Simulation summary

With PBEsol, we obtain for the (100) facet of CoRh₂Ir₈ [C2/m] (film 13.2 angstroms in thickness) a net magnetization of 0.14 μ_B/atom.